crystal	space group	system	method	remark	result
In3GaTe2Se2	#156	(0001) in-plane biaxial strain of -3.6%	r2SCAN+rVV10	-	E_strain 21.60 meV atom⁻¹; half-trace of the in-plane stress tensor (compression negative) -3.282 GPa
Cd8SSe4Te3	#156	(0001) in-plane biaxial strain of +0.5%	Stillinger-Weber (force field)	-	E_strain 0.444 meV atom⁻¹; half-trace of the in-plane stress tensor (compression negative) 0.481 GPa
Ge15Si	P3m1	+2.4% biaxial strain in the (0001) plane, other dimensions held	GFN1-xTB (tight binding)	-	E_strain 13.44 meV atom⁻¹; half-trace of the in-plane stress tensor (compression negative) 3.452 GPa
GeSi2N4	Pm	+1.6% uniaxial strain along [001], other dimensions held	SevenNet-0+D3(BJ) (machine-learned potential)	-	E_strain 3.080 meV atom⁻¹; σ_uniaxial (tensile > 0) 5.536 GPa
wurtzite ZnSe	P63mc	-0.75% biaxial strain in the (0001) plane	PBE+D3(BJ)	-	E_strain 1.056 meV atom⁻¹; half-trace of the in-plane stress tensor (compression negative) -0.986 GPa
HgZnS2	#160	(11-20) in-plane biaxial strain of -0.8%	PBEsol	-	E_strain 0.980 meV atom⁻¹; half-trace of the in-plane stress tensor (compression negative) -0.869 GPa
Mn2FeCo	#123	under uniaxial strain of -1% in the [001] direction	SCAN	doubtful: it includes the strain energy of another functional's geometry	E_strain 1.451 meV atom⁻¹
rock-salt AgCl	-	(110) in-plane biaxial strain of -1.5%	PBE	-	E_strain 1.208 meV atom⁻¹; half-trace of the in-plane stress tensor (compression negative) -0.491 GPa
Sr2ZrTiO6	#124	(001) in-plane biaxial strain of +2%	optB88-vdW	-	E_strain 9.157 meV atom⁻¹; half-trace of the in-plane stress tensor (compression negative) 5.552 GPa
RuCoNiSi6	#44	(001) in-plane biaxial strain of -0.5%	PET-OMat-S (machine-learned potential)	-	E_strain 0.506 meV atom⁻¹; half-trace of the in-plane stress tensor (compression negative) -1.152 GPa
beta-Mg3As2	P-3m1	-1% biaxial strain in the (10-10) plane	PET-MAD-S 1.6+D3(BJ) (machine-learned potential)	-	E_strain 1.421 meV atom⁻¹; half-trace of the in-plane stress tensor (compression negative) -1.077 GPa
In2GaAl3N6	#157	under uniaxial strain of +2.4% in the [0001] direction	MACE-MPA-0+D3(BJ) (machine-learned potential)	-	E_strain 6.969 meV atom⁻¹; σ_uniaxial (tensile > 0) 7.630 GPa
TaNbP2	#25	-1.5% (010) biaxial strain, out-of-plane dimension fixed	MACE-MPA-0 (machine-learned potential)	-	E_strain 11.34 meV atom⁻¹; half-trace of the in-plane stress tensor (compression negative) -8.280 GPa
Ba3Al2TiO8	#8	(001) in-plane biaxial strain of -0.5%	MACE-MPA-0 (machine-learned potential)	-	E_strain 0.287 meV atom⁻¹; half-trace of the in-plane stress tensor (compression negative) -0.586 GPa
Sc2InAlN4	#123	under uniaxial strain of -0.5% in the [001] direction	PET-OMAD-S (machine-learned potential)	-	E_strain 0.240 meV atom⁻¹; σ_uniaxial (tensile > 0) -1.372 GPa
TaTiO4	Cmmm	-1.5% biaxial strain in the (100) plane	MACE-MPA-0 (machine-learned potential)	-	E_strain 7.087 meV atom⁻¹; half-trace of the in-plane stress tensor (compression negative) -7.065 GPa
Al5AsSb4	#160	(0001) in-plane biaxial strain of +1%	PET-OMat-S (machine-learned potential)	-	E_strain 1.987 meV atom⁻¹; half-trace of the in-plane stress tensor (compression negative) 1.089 GPa
Al2NP	#160	(0001) in-plane biaxial strain of +3%	LDA	-	E_strain 17.35 meV atom⁻¹; half-trace of the in-plane stress tensor (compression negative) 6.213 GPa
Ta5Pt3Si8	#6	(001) in-plane biaxial strain of +1.5%	PET-OMAD-S (machine-learned potential)	-	E_strain 3.973 meV atom⁻¹; half-trace of the in-plane stress tensor (compression negative) 2.759 GPa
Zr2Ga3Al3	#119	(001) in-plane biaxial strain of -1.6%	PET-OMAD-S (machine-learned potential)	-	E_strain 5.661 meV atom⁻¹; half-trace of the in-plane stress tensor (compression negative) -3.497 GPa
Ag2CuSn	#6	under uniaxial strain of +1.2% in the [010] direction	PBE	doubtful	E_strain 0.423 meV atom⁻¹
In2Ga2Se3Te	#156	shear strain of +2.4% between the [11-20] and [0001] directions	SevenNet-l3i5+D3(BJ) (machine-learned potential)	-	E_strain 0.288 meV atom⁻¹; shearing stress 0.136 GPa
RbVCl3	P63/mmc	+2.25% biaxial strain in the (0001) plane, other dimensions held	MACE-MPA-0 (machine-learned potential)	-	E_strain 2.437 meV atom⁻¹; half-trace of the in-plane stress tensor (compression negative) 0.514 GPa
cubic BaZrO3	-	(110) in-plane biaxial strain of +1%	AM05	-	E_strain 2.697 meV atom⁻¹; half-trace of the in-plane stress tensor (compression negative) 2.998 GPa
α-Si3N4	-	(10-10) in-plane biaxial strain of -2.4%	PBE	doubtful	E_strain 18.35 meV atom⁻¹
wurtzite GaP	-	shear strain of +1.8% between the [0001] and [11-20] directions	GFN1-xTB (tight binding)	-	E_strain 0.731 meV atom⁻¹; shearing stress 0.583 GPa
Ti2AgCu3Al2	#6	(010) in-plane biaxial strain of -4.5%	PET-OMat-S (machine-learned potential)	-	E_strain 46.68 meV atom⁻¹; half-trace of the in-plane stress tensor (compression negative) -12.59 GPa
MgZn4O5	#160	(0001) in-plane biaxial strain of -0.5%	SevenNet-0 (machine-learned potential)	-	E_strain 0.448 meV atom⁻¹; half-trace of the in-plane stress tensor (compression negative) -1.161 GPa
rutile SnO2	#136	shear strain of +1.12% between the [100] and [001] directions	PET-OMat-S (machine-learned potential)	-	E_strain 0.428 meV atom⁻¹; shearing stress 0.964 GPa
ZnHgSSe	R3m	+2% uniaxial strain along [11-20]	PBEsol	-	E_strain 1.619 meV atom⁻¹; σ_uniaxial (tensile > 0) 1.132 GPa
YSc2InN4	I4/mmm	+2.25% uniaxial strain along [100]	optB88-vdW	-	E_strain 4.947 meV atom⁻¹; σ_uniaxial (tensile > 0) 5.294 GPa
K2TaNbO6	#123	shear strain of +3.6% between the [001] and [100] directions	PBEsol0	doubtful: it includes the strain energy of another functional's geometry	E_strain 5.164 meV atom⁻¹